phonons alone in PBEsol, at 300 K gives CaGaGe [P63/mmc] a mean free path of electrons at 300 K of 8.2 nm.
DFT (r2SCAN) predicts that cubic BaTiO3 [Pm-3m] has a shear modulus of 119 GPa and a Young's modulus of 293 GPa. Experimentally, it has a Young's modulus of 120 GPa (cubic, ceramic, above Tc). Experimentally, BaTiO3 (P4mm) has a shear modulus of 38 GPa (ceramic, 298 K, about 99% dense, ultrasonic).
AMSET without the carriers' screening of phonons (r²SCAN's bands fitted to HSE06's, with spin-orbit coupling) predicts that ordered Mg₀.₂₅Zn₀.₇₅Se [I4̄2m] has a mobility of electrons at 900 K by AMSET of 69 cm²/(V s), a peak power factor with electrons at 900 K by AMSET of 4.7 μW/(cm K²), a Seebeck coefficient with 10¹⁹ electrons per cm³ at 900 K by AMSET of -213 μV/K, a peak figure of merit with electrons at 900 K for an assumed lattice of 0.33, a mobility of electrons at 900 K by AMSET along the second-best axis of 68 cm²/(V s) and a rate at which polar phonons scatter electrons in the pure crystal at 900 K of 133.4 per ps.
DFT (r2SCAN) predicts that the (101̄1) facet of YGa₃ [P6₃/mmc] (remark: perhaps lowered by a distortion) has a surface energy of 1.08 J/m2.
DFT (r2SCAN) gives Sr₃Zr₂O₇ [Cmc2₁] a net magnetic moment of 0.00 μB/atom.
Boltzmann equation in r²SCAN+rVV10 predicts that Ge2Te3 [P-31m] has a share of the lattice thermal conductivity that is tunnelling between modes at 300 K by the Boltzmann equation in r2SCAN of 6.20 % and a mean width of the phonons, as a share of their frequency, in r2SCAN with dispersion forces at 300 K of 2.7 %.
DFT (r2SCAN) gives the (010) facet of TlCuZrS₃ [Cmcm] an ionization energy of 4.00 eV.
G0W0@r²SCAN (with r²SCAN's spin-orbit coupling added) predicts that Ta₂As₄O₁₁ [P1̄] has a theoretical least direct gap by G0W0 with spin-orbit coupling of 5.17 eV and a theoretical excess of the least direct gap over the band gap by G0W0 with spin-orbit coupling of 0.00 eV.